With a learned potential, harmonic, on a structure that the potential relaxed and DFT didn't, we obtain for Sc3MgO (Pm-3m) (element: Sc) a wavenumber of the lowest-lying q = 0 optical phonon computed with an ML potential (negative for an unstable mode) of 206 cm-1, a maximum phonon frequency at Γ from a machine-learned interatomic potential (no NAC) of 419 cm-1, a MLIP-predicted frequency of the softest cell-doubling mode (negative for an unstable mode) of 100 cm-1, a frequency of the most unstable phonon mode with a machine-learned interatomic potential (negative, or 0 if all modes are stable) of 0 cm-1, a highest phonon frequency from a machine-learned interatomic potential of 419 cm-1 and an average phonon frequency from a machine-learning interatomic potential of 240 cm-1. Calculations on LiLa2Ni4Ge3 (P-4m2) with DFT-r2SCAN yield an electrical resistivity at 300 K of 65 uOhm cm. Calculations on ScAuGe (P6₃mc) with DFT-r2SCAN yield a density of 9.33 g/cm^3, a formation energy with respect to competing phases of -51 meV atom⁻¹, a crystal binding energy relative to isolated atoms of 4.56 eV per atom and an electronic DOS g(EF) of 0.14 per eV per atom. Calculations on Pr₂NI (P6₃/mmc) with anisotropic Eliashberg theory in r²SCAN yield a r2SCAN superconducting critical temperature from the anisotropic Eliashberg equations of 0.0 K.